We ran rev-vdW-DF2 on C₂H₄_ads → CH₂CH_ads + H_ads on silicon-terminated CoSi₂(111) (remark: this method missed its lab check) and found that its reaction barrier measured from the adsorbed reactant is 0.89 eV and its Ea,app (from the gas-phase reactant) is 0.13 eV.

When gaseous Mo(NHSi(OSiH3)3)Cl4 is calculated with ωB97X-D3(BJ), the dipole moment is 1.63 D.

We ran RPBE on 2-atom Ti cluster on the Ru(0001) surface (lowest-lying isomer found, unreacted with the support) (remark: the same calculation in r2SCAN+rVV10 missed its lab check) and found that its binding energy per atom relative to isolated adatoms (positive = bound) is -0.05 eV, its single-atom removal energy, referenced to an isolated adatom on the surface is -0.10 eV, its formation energy per atom relative to the bulk metal is -0.75 eV and its mean adsorption energy per atom relative to free atoms (positive = exothermic) is 5.56 eV.

We ran HSE on an interstitial aluminum atom in β-gallium(III) oxide (C2/m) (remark: this charge state isn't settled) and found that its closest aluminum–oxygen distance, charge state +3 is 1.79 Å.

When *MoCl₂ + *H → *MoCl + *HCl on Mo(110) is calculated with optB88-vdW//rev-vdW-DF2 (remark: the same calculation in rev-vdW-DF2 missed its lab check; probably too high; only an estimate, as no saddle converged), the ΔE‡ from the separately adsorbed reactants is 3.07 eV.

When a free-standing (101) film of 12 cation layers cut from monoclinic (P21/c) Hf0.5Zr0.5O2 (Hf and Zr in alternate planes, bare) is calculated with r2SCAN+rVV10 (remark: not checked against measurements), the mean d(M–O_2c) at the surface is 1.99 Å, the average Bader charge of 2-fold coordinated surface O is -1.26 e, the mean d(M–O_3c) at the surface is 2.12 Å, the average Bader charge of 3-fold coordinated surface O is -1.32 e, the mean d(M–O_4c) at the surface is 2.19 Å and the average Bader charge of 4-fold coordinated surface O is -1.36 e.

We ran rev-vdW-DF2 on r2SCAN+rVV10 geometries on the reaction Si-O + H2O → Si-OH + H-O of one molecule with one Si-O bond in ZrSiO₄ glass (one site selected for a low-lying product, d(Si–O) = 1.62 Å, attacked Si with 4 O neighbors, leaving O with 1 Si and 2 Zr, ∠ at O = 90° and 171° from this bond) (remark: not checked against measurements; a learned potential made the glass; other bonds change too; the search is unsure in glasses with a metal) and found that its energy of the pre-reaction complex relative to the gas-phase molecule and the bare glass is -0.53 eV.

We ran r2SCAN+rVV10 on a free-standing HfO₂ slab (parent phase: polar orthorhombic Pca21, orientation: (100), cation layers: 6) (bare slab, in-plane cell relaxed, areas taken before relaxation, polar axis [001]) (remark: not checked against measurements; the film left that phase as it relaxed, and what it became depends on the search) and found that its lower principal in-plane strain from the bulk's lattice (positive if tensile) is -6.21 %, its higher principal in-plane strain from the bulk's lattice (positive if tensile) is 7.83 % and its energy gained by relaxing the in-plane lattice is 117.8 meV per cation.

We ran HSE06 on r2SCAN geometries on an O atom (bonded to 1 Ga and 2 Zn; 3.20 Å from the defect) at an O vacancy (charge +2; the missing O was bonded to 2 Ga and 1 Zn; nearest metals Zn at 1.9 Å, Ga at 2.2 Å, Zn at 2.5 Å, Zn at 2.6 Å and Ga at 2.9 Å) in amorphous oxide with a metal composition of In:Ga:Zn = 1:1:2 (remark: such values missed their lab check; a learned potential made the glass; includes a lasting rearrangement of the glass) and found that its C_Q (e²qQ/h) of ¹⁷O is 5.50 MHz.

When the reaction HfI4 → HfI3* + I* on monoclinic ZrO₂(-111), hydroxylated (4.5 bridging OH per nm²) (in-plane cell area 1.33 nm²) is calculated with r2SCAN+rVV10, the dTS(Hf–O) of the bond formed in the reaction is 2.08 Å, the dTS(I–Zr) of the bond formed in the reaction is 3.13 Å, the Hf–I separation at the saddle point for the bond that breaks is 4.18 Å and the TS imaginary frequency (lower bound) is 33 cm^-1.

When gaseous IrCp(OH2) (name: aqua(cyclopentadienyl)iridium) is calculated with binary-encounter-Bethe (BEB) theory on Hartree-Fock orbitals with an ωB97M-V threshold (remark: not checked against measurements; Hartree-Fock's electronic state may differ from DFT's; a ground state's spin is unsure), the ionization rate constant Kiz for Maxwellian electrons at Te = 2 eV is 2.7e-15 m³/s, the ionization rate constant Kiz for Maxwellian electrons at Te = 3 eV is 1.2e-14 m³/s, the ionization rate constant Kiz for Maxwellian electrons at Te = 5 eV is 4.8e-14 m³/s and the ionization rate constant Kiz for Maxwellian electrons at Te = 10 eV is 1.8e-13 m³/s.

We ran r2SCAN+rVV10 on Al-doped monoclinic Hf₀.₅Zr₀.₅O₂ (P21/c) with 6.25% of cation sites doped, charge-compensating O vacancies on 1.56% of O sites and uncompensated O vacancies on a further 3.12% (0 GPa, Hf₁₅Zr₁₅Al₂O₆₁ quasirandom supercell, single configuration) (remark: not checked against measurements) and found that its bulk modulus K (VRH) is 156 GPa and its G_VRH is 86 GPa.

We ran LAK on r2SCAN geometries on a Ga atom (bonded to 4 O at 1.82 to 1.95 Å) in amorphous In-Ga oxide (In:Ga = 2:1) (defect-free, quenched sample 2) (remark: such values missed their lab check; a learned potential made the glass) and found that its ⁷¹Ga quadrupole coupling C_Q (eQV_zz/h) is 25.6 MHz.

We ran GGA-PBEsol on adsorbed atomic O on the (111) surface of Ni (Fm-3m) (unreconstructed, with the A step (close-packed, with a square microfacet), on the vicinal (557) surface with terraces 12.0 Å wide, one O per 7.3 Å of step, with O at the step, in an fcc hollow, bonded to 1 Ni of the step's edge and 2 Ni of the terrace) and found that its μ(O) is 0.1 μ_B.

We ran HSE06 on r2SCAN+rVV10 geometries on HfO₂:Si (6.25 cat%) in the monoclinic P21/c phase (polar-phase (111) in-plane lattice, ε∥ = +1%, this phase in its lowest-energy epitaxial orientation, single quasirandom Hf₃₀Si₂O₆₄ supercell) (remark: not checked against measurements; the monoclinic phase is strongly distorted) and found that its total energy relative to the ferroelectric orthorhombic (Pca2_1) film is -16.0 meV per formula unit.

When the gas-phase dissociative electron attachment e⁻ + NbFCl2 → NbCl2⁻ + F is calculated with ωB97M-V//ωB97X-D3(BJ) (remark: not checked against measurements; a ground state's spin is unsure), the Eth (thermochemical, 0 K) is 4.40 eV.

When Mo(NH)F₄*-to-Mo(HF)NF₃* conversion on Mo/N-terminated beta-Mo₂N(001) is calculated with harmonic transition-state theory on rev-vdW-DF2 (remark: this method missed its lab check on barriers), the lg(k_fwd/s⁻¹) at 200 °C is 1.7, the lg(k_fwd/s⁻¹) at 300 °C is 3.7, the lg(k_fwd/s⁻¹) at 400 °C is 5.1 and the lg(k_rev/s⁻¹) at 300 °C is 12.4.

When BF3 adsorbed on a free sheet of graphene (coverage 0.77 per nm², intact) is calculated with rev-vdW-DF2//r2SCAN+rVV10 (remark: not checked against measurements), the adsorbate binding energy Eb (more negative = stronger binding) is -0.21 eV.

We ran HSE on the complex formed by germanium replacing silicon and an interstitial hydrogen atom in β-silicon nitride (P6₃/m) (net charge 0, electron spin 1/2, roughly Cs local symmetry) (remark: this charge is never the stable one) and found that its summed spin population Σρ(Ge) is 0.52 electrons, its summed spin population Σρ(H) is 0.00 electrons, its summed spin population Σρ(N) is 0.46 electrons and its summed spin population Σρ(Si) is 0.02 electrons.

When the gas-phase ion-pair formation e⁻ + GeHMe3 → GeMe3⁺ + H⁻ + e⁻ is calculated with PBE0-D3(BJ)//ωB97X-D3(BJ) (remark: not checked against measurements), the Eth (thermochemical, 0 K) is 9.17 eV.

When an O atom (neighbours Ga at 1.83 Å (which has 4 O), Ga at 1.85 Å (4 O), Ga at 2.05 Å (6 O)) in amorphous oxide with a metal composition of In:Ga:Zn = 1:3:6 (pristine structure from quench run 3, 1 eV line broadening, absolute energy scale set by the measured peak of ZnO) is calculated with r2SCAN with a full core hole (remark: such values missed their lab check; a learned potential made the glass), the O K-edge onset energy (σ = 0.25 Mb) is 532.53 eV, the center of mass of the O K-edge XAS spectrum between 528 and 548 eV is 538.68 eV, the 1st peak energy in O K-XANES (of 3 peaks) is 535.5 eV, the position of the 2nd of 3 oxygen K-edge absorption peaks is 537.8 eV and the energy of the 3rd of 3 absorption maxima at the oxygen K edge is 546.8 eV.

We ran B3LYP-D4/C-PCM on the wet-etch step in which aqueous H₂O₂ breaks the Al-O bond of the Al₂O₃ cluster model Al(OH)₂(H₂O)-OAl(OH)₂(H₂O) while keeping its own O-O bond (3 additional explicit waters, etchant concentration 1 mol/L, via initial coordination of the entering group to the metal) (remark: this method missed its lab check; the metal has fewer neighbors than in many solids, so may react far more easily than its film; the metal may hold too few waters; ωB97M-V's barriers on metals are below measured ones; forms with a further bridge, which can be much lower, were left out) and found that its Gibbs free energy rise ΔG (25 °C, between the two barrier-defining points of ωB97M-V) is 45.4 kJ mol⁻¹.

When the reaction Si-H + H2 → Si-H + H2 of one molecule with one Si-H bond in Si₄₄N₆₂H₂₆ model of a-SiN:H with 20% hydrogen content (one 1.47 Å bond chosen for a low-energy final state, first coordination shell 1 H + 3 N around the attacked Si and 1 Si around the leaving H) is calculated with transition-state theory on r2SCAN+rVV10 (remark: not checked against measurements; the glass is a bond-switching model; other bonds change too; may be several orders of magnitude too high; no tunnelling or back reaction), the decadic logarithm of the rate coefficient in s⁻¹ for a molecule in the site neighbouring the bond at 25 °C is -33.4 and the log10 of the reaction rate per bond in s⁻¹ at 25 °C, in equilibrium with the gas at 1 bar is -34.8.

We ran transition-state theory on RPBE//r2SCAN+rVV10 on the reaction O-MoCl4* + Si2H6 → O-MoHCl3* + SiH2(SiH3)Cl (ligand swap with a co-reactant; following O-H* + MoCl5 → O-MoCl4* + HCl; the grafted Mo is bonded to one O of the surface) on hydroxylated α-cristobalite SiO₂(101) with 4.9 single silanols per nm² (in-plane supercell area 1.63 nm²) (remark: not checked against measurements) and found that its lg(r/s⁻¹) per free surface site, gas → TS, 1 Torr, 100 °C is -13.8, its lg(r/s⁻¹) per free surface site, gas → TS, 1 Torr, 200 °C is -10.6, its lg(r/s⁻¹) per free surface site, gas → TS, 1 Torr, 300 °C is -8.5 and its lg(r/s⁻¹) per free surface site, gas → TS, 1 Torr, 400 °C is -7.0.

When the reaction O-H* + O-Hf(NMe2)3* → (O)2Hf(NMe2)2* + HNMe2 (later ligand exchange; following O-H* + Hf(NMe2)4 → O-Hf(NMe2)3* + HNMe2; the grafted Hf is bonded to one O and one OH of the surface) on amorphous Ta₂O₅ with 4.7 OH/nm² (in-plane supercell area 1.27 nm²) is calculated with rev-vdW-DF2//r2SCAN+rVV10 (remark: r2SCAN+rVV10 missed its lab check on barriers; one patch of a glass that a learned potential made), the activation energy relative to the initial point of the path is 0.74 eV, the energy barrier of the reverse surface reaction, from adsorbed products is 1.20 eV and the effective energy barrier including the desorption step (largest climb from any state to any later state) is 1.62 eV.

We ran ωB97M-V//PBE0-D3(BJ) on the gas-phase reaction GeH3(SiH3) → GeH2(SiH3) + H and found that its bond dissociation energy at 298 K (as an enthalpy) is 339.7 kJ mol⁻¹, its Gibbs energy change on reaction at 298 K and 1 bar is 302 kJ mol⁻¹, its Gibbs energy change on reaction at 500 K and 1 bar is 275 kJ mol⁻¹ and its Gibbs energy change on reaction at 700 K and 1 bar is 248 kJ mol⁻¹.

When the band of the umbrella of CH3 bonded to Si (one mode per cell) at the reacting site after the step SiH3CH3(g) → SiH2CH3* + H* (at two bonded surface atoms (bare Si and bare Si)) on otherwise H-covered Si(110) (1.3 nm² cell) is calculated with GGA-PBEsol (remark: not checked against measurements; the product may have lower forms), the IIR per cell (E ⊥ surface) is 4.0 km/mol.

When F in place of one N atom 2.1 Å below the TiN(100) surface is calculated with BEEF-vdW on rescaled rev-vdW-DF2 geometries (remark: the same calculation in rev-vdW-DF2 missed its lab check on pure metals; magnetic, but relaxed without spin), the substitution energy (F taken from gaseous HF minus ½ H2, N returned to gaseous NH3 minus 3/2 H2) is 2.15 eV and the impurity segregation energy, E(this site) − E(same site type 4.3 Å deep) is 0.70 eV.

We ran RPBE ΔSCF on r2SCAN+rVV10 geometries on a surface Ir atom (bonded to 9 Ir, and to O of the adsorbate; 1.2 Å below the adsorbate-free surface's top heavy atom; one of 2 alike) beside intact adsorbed CF3COOH on 0.25 ML O(fcc)/Ir(111)-(2×2) (adsorbed at an areal density of 0.98/nm²) (remark: its lab check passed, but had no case like this; at best metastable, as a reacted form is lower; a bond of the surface opens) and found that its Ir 4f7/2 core-level binding energy (CLBE, Fermi-level reference, aligned to one measured peak) is 60.70 eV and its Ir 4f7/2 binding energy shift relative to the substrate peak is -0.11 eV.

We ran r²SCAN on heavily doped Ge (Fd-3m) with Sb substituting for 1.85% of the host atoms (8.1×10²⁰ cm⁻³) (non-SOC calculation, ordered array of neutral impurities, host at its undoped r2SCAN lattice constants, conduction band edge defined at L) (remark: the same calculation in HSE06 missed its lab check) and found that its Burstein–Moss shift of the undoped host at the same electron concentration in the rigid-band approximation is 0.525 eV, its optical mass m_opt of the unperturbed host bands filled to the same electron concentration is 0.176 m₀ and its unscreened plasma energy of the undoped host in the rigid-band approximation at the same electron concentration is 2.52 eV.

When the gas-phase reaction Hf(NEtMe)4 → Hf(NEtMe)3 + NEtMe is calculated with a collision-limit estimate on ωB97M(2)//PBE0-D3(BJ) (remark: not checked against measurements), the log10(k∞,max/s⁻¹) at 200 °C is -23.4, the log10(k∞,max/s⁻¹) at 300 °C is -15.7 and the log10(k∞,max/s⁻¹) at 400 °C is -10.3.

When As on Ga's site in wurtzite GaN (P63mc) (neutral, 1e20 defects/cm³) is calculated with PBEsol (partly with r2SCAN force constants) + T-matrix and Boltzmann transport (remark: the same calculation in r2SCAN missed its lab check), the avg. phonon-defect scattering rate (ΔIFC only, f = 1 THz) is 0.23 ns⁻¹, the avg. phonon-defect scattering rate (ΔIFC only, f = 1.5 THz) is 1.4 ns⁻¹, the avg. phonon-defect scattering rate (ΔIFC only, f = 2 THz) is 6.5 ns⁻¹, the avg. phonon-defect scattering rate (ΔIFC only, f = 3 THz) is 110 ns⁻¹, the avg. phonon-defect scattering rate (ΔIFC only, f = 4 THz) is 65 ns⁻¹ and the avg. phonon-defect scattering rate (ΔIFC only, f = 6 THz) is 49 ns⁻¹.